Computed values

a-InGaO (In:Ga = 1:1), O atom (bonded to 1 In and 2 Ga; 3.67 Å from the defect) at interstitial H (charge -1; as a hydroxyl; nearest metals Ga at 2.3 Å, In at 2.5 Å, In at 2.8 Å, In at 3.1 Å and In at 3.4 Å); HSE06 on r2SCAN geometries (remark: such values missed their lab check; a learned potential made the glass; metals trap two of the electrons, and in HSE06 such forms are almost never as stable as charge +1; includes a lasting rearrangement of the glass); quadrupole coupling C_Q of ¹⁷O 6.49 MHz
B(OiPr)3 adsorbed on α-cristobalite SiO2(101) with 4.9 single silanols per nm², coverage 0.61 per nm², intact; r2SCAN+rVV10; deformation energy of the surface 0.18 eV; deformation energy of the adsorbate 0.09 eV; interaction energy of the deformed adsorbate and surface -1.24 eV; nonlocal dispersion term of the adsorption energy -0.50 eV
B₃ClLa₂ in P6̄m2, no. 187; r²SCAN; lattice constant a 7.816 Å; lattice constant c 8.242 Å
hydroxylated monoclinic HfO₂(1̄11) with terminal and bridging OH densities of 2.3 and 2.3 nm⁻² respectively, band of the bend of OH bonded to two Hf (the lower in wavenumber of 2 such; 2 modes per cell) at the reacting site before the step O-H* + SiMe3(NMe2) → O-SiMe3* + HNMe2, computational cell 1.3 nm² in area; r2SCAN+rVV10 (remark: such values missed their lab check in r2SCAN+rVV10); harmonic wavenumber (intensity-weighted mean) 936 cm-1; harmonic wavenumber with D in place of H 679 cm-1
gaseous GaHEt2⁻, doublet, anion of: diethylhydridogallium; ωB97X-D3(BJ) (remark: the ion is at best metastable); Ga-H distance (center to ligand) 1.632 Å; Ga-C distance (center to ligand) 2.039 Å; C-Ga-C angle 110 degrees; smallest C-Ga-H angle 110 degrees; largest C-Ga-H angle 112 degrees
wurtzite aluminum nitride in P6₃mc, no. 186, substitutional silicon impurity at the nitrogen site (Si_N), charge +1, spin 1, about Cs symmetry, nucleus: Al with 4 N at 1.86 to 1.93 Å, 4.7 Å from the atom with the most spin, mean of 2 alike; DD-PBE0 on HSE06 geometries; net spin on the atom (in its Voronoi cell) 0.008 electrons
beta-silicon carbide, interstitial tantalum (Taᵢ); HSE (remark: a lower state may be missing; spin-orbit coupling matters here, and is left out; less sure for a partly filled d or f shell; this method missed its lab check); transition level above valence band (+3/+2) 1.07 eV; transition level below conduction band (+3/+2) 1.16 eV; transition level above valence band (+2/+1) 1.60 eV; transition level below conduction band (+2/+1) 0.62 eV; transition level above valence band (+1/0) 1.95 eV; transition level below conduction band (+1/0) 0.28 eV
the reaction SiClI* → SiI* + Cl* on Si-terminated tetragonal MoSi2(112); harmonic transition-state theory on RPBE//rev-vdW-DF2; log10 of the forward rate constant in s⁻¹ (200 °C) 9.5; log10 of the forward rate constant in s⁻¹ (300 °C) 10.0; log10 of the forward rate constant in s⁻¹ (400 °C) 10.4
Mo(110) with a terrace Cl coverage of 3.6 nm⁻², etch step *MoCl3 + *Cl → MoCl4(g) (the Mo is an adatom, and takes Cl from the terrace), periodic surface cell, 1.12 nm² in area; r2SCAN+rVV10 (remark: the open-shell product is less sure); zero-point correction to the reaction energy (to the separated products) -0.03 eV
non-crystalline In–Ga–Zn oxide with [In]:[Ga]:[Zn] = 4:2:3, Zn atom (bonded to 4 O at 1.94 to 2.06 Å), pristine, quenched model 6; LAK on r2SCAN geometries (remark: such values missed their lab check; a learned potential made the glass); quadrupole coupling C_Q of ⁶⁷Zn -21.3 MHz
C2/m-CuAl(010)/F (7.4 nm⁻²)/C2/m-CuAl(010) stack, stack order bottom → top, close-packed rows ∥; r²SCAN (remark: this method missed its lab check; an idealized interface; a lower structure may exist); work of separation (at the weakest cut) 1.33 J/m²
CH3N adsorbed on Si-terminated Mo5Si3(110); r2SCAN+rVV10//rev-vdW-DF2 (remark: the same calculation in rev-vdW-DF2 missed its lab check); formation energy (against CH4(g), NH3(g) and H2(g)) -0.10 eV